NH2O⁻ attack on a GeH(SiH3)(OH)-SiH3 cluster representing SiGe with Ge–Si bond rupture in aqueous medium, microsolvated by 3 additional H2O, c(etchant) = 1 mol/L, direct path without an adduct
functional: LC-ωPBE-D3(BJ)/SMD//B3LYP-D4
remark: this method missed its lab check
free energy of the pre-reaction complex with respect to the isolated reactants at 25 °C: 1.9 kJ mol⁻¹
free energy at 25 °C of the bond-cleaved intermediate with a new group on the centre, relative to the isolated reactants: 84.5 kJ mol⁻¹
Gibbs free energy change from the isolated reactants to the second transition state (hydrogen transfer) at 25 °C: 95.5 kJ mol⁻¹
product-complex free energy at 25 °C, referenced to the free reactants: -0.9 kJ mol⁻¹

Si–O bond cleavage in Si(OH)3-OGe(OH)3 (a cluster model of SiGe oxide) by H3PO4 and H3O⁺ in aqueous solution, associative reaction path, 1 M etchant as a preformed complex, 3 added explicit waters
functional: ωB97M-V/C-PCM//B3LYP-D4
remark: this method missed its lab check
free energy of the pre-reaction complex with respect to the isolated reactants at 25 °C: 39.9 kJ mol⁻¹
Gibbs free energy of the first intermediate (adduct) relative to the separated reactants at 25 °C: 46.0 kJ mol⁻¹
Gibbs free energy change from the isolated reactants to the second transition state (hydrogen transfer) at 25 °C: 70.4 kJ mol⁻¹
Gibbs free energy change from the separated reactants to the second intermediate, an adduct, at 25 °C: 65.6 kJ mol⁻¹
product-complex free energy at 25 °C, referenced to the free reactants: 36.3 kJ mol⁻¹